Calculated properties

r2SCAN molecular dynamics run on Si-CH3-capped amorphous SiO2 with 4.1 groups per nm², one impact of a neutral 25 eV Ar atom, normally incident, offset 0.1 Å from the centre of the widest interatomic gap at the top, straight-line path 1.83 Å from one O 1.7 Å below the top and 1.53 Å from a second O 2.5 Å below the top, Ts = 0 K, depth positive into the host from its highest atom, negative above (remark: the total energy wasn't well conserved; one trajectory, not a mean; a learned potential made the glass) finished: kinetic energy of the slab (at 38.8 fs) = 3.16 eV, kinetic energy of the slab (at 44.8 fs) = 5.98 eV, kinetic energy of the slab (at 127.3 fs) = 6.53 eV, kinetic energy of the slab (at 286.3 fs) = 7.37 eV, kinetic energy of the slab (at 467.8 fs) = 6.01 eV, kinetic energy of the slab (at 637.3 fs) = 4.48 eV
harmonic transition-state theory on RPBE//rev-vdW-DF2 run on the reaction NiCl2* → NiCl* + Cl* on Ni-terminated δ-Ni2Si(100) (axes b < a < c) precovered with 13.4 Si per nm², 1.05 nm² cell (remark: the saddle is mainly another motion than the bond's breaking) finished: log10 of the reaction probability per collision from the gas (300 °C) = 0.0
HISS run on beta-Si3N4, Ti_Si–H_i pair, total magnetic moment 0 μB for q = +1 and 1 μB for q = 0, metastable configuration at q = 0 (remark: such values missed their lab check) finished: relaxation energy (charge +1, from the geometry of charge 0) = 0.88 eV, Huang Rhys factor (charge +1, from the geometry of charge 0) = 11, effective phonon energy (charge +1, along the +1/0 configuration coordinate) = 73 meV, relaxation energy (charge 0, from the geometry of charge +1) = 0.89 eV, Huang Rhys factor (charge 0, from the geometry of charge +1) = 11, effective phonon energy (charge 0, along the +1/0 configuration coordinate) = 70 meV
ωB97M-V//ωB97X-D3(BJ) run on gas-phase ion-pair formation e⁻ + NMe3 → NMe2⁺ (rearranged) + CH3⁻ + e⁻, parent molecule: trimethylamine (remark: not checked against measurements) finished: thermochemical threshold energy at 0 K = 8.99 eV
RPBE//r2SCAN+rVV10 run on F-terminated Si(111) (one F per top Si atom) with 5.2 F per nm² additionally adsorbed, reaction HF(g) → F(surface) + 1/2 H2(g), surface unit cell of 1.15 nm² (remark: r2SCAN+rVV10 missed its lab check on metals; a rebuilt layer, which a real surface needn't reach) finished: mean reaction energy (from zero up to this coverage) = -0.73 eV
DD-PBE0 on HSE06 geometries run on monoclinic HfO2 (space group P21/c), C on O's site next to Mg on Hf's site, charge -1, spin 1/2, on the O site with 3 Hf at a mean 2.08 Å, about C1 symmetry, nucleus: Mg with 6 O at 2.10 to 2.30 Å and 1 C at 2.34 Å, part of the defect, 2.34 Å from the atom with the most spin (remark: this charge is never the stable one; the isotropic part lacks core polarization) finished: isotropic ²⁵Mg hyperfine coupling a = -0.73 MHz, axial ²⁵Mg hyperfine coupling b (A∥ = a + 2b) = -0.38 MHz
r2SCAN+rVV10//rev-vdW-DF2 run on elementary step WF6* → WF5* + F* on the Si termination of tetragonal WSi2(112) at 6.4 nm⁻² Cl precoverage, 1.24 nm² surface supercell (remark: the same calculation in rev-vdW-DF2 missed its lab check on clean surfaces' barriers; the layer has a lower arrangement that the search missed; the surface itself rearranges; may include a further rebuilding of the surface) finished: energy of the transition state relative to the gas-phase reactant = 0.14 eV
DD-r2SCAN run on zinc-blende GaSb (space group F-43m), Si on Sb's site next to a vacancy of Sb, in its lowest form at each charge (remark: not checked against measurements) finished: relaxation volume (charge 0) = -28.6 Å³, slope of the formation energy with tensile biaxial strain in the (001) plane (charge 0, minimum over orientations) = 79 meV/%, slope of the formation energy with tensile biaxial strain in the (001) plane (charge 0, maximum over orientations) = 175 meV/%, slope of the formation energy with tensile strain under uniaxial stress along [110] (charge 0, minimum over orientations) = 24 meV/%, slope of the formation energy with tensile strain under uniaxial stress along [110] (charge 0, maximum over orientations) = 147 meV/%